Simulation summary

- TaTi2Nb3Pt2 (C2): r²SCAN mass per unit volume 11.70 g/cc, ⟨dNN⟩ 2.623 Å, cell length a 7.225 Å, b lattice parameter 7.204 Å, lattice parameter c 5.157 Å, angle between the a and c axes of the conventional cell 90.04 °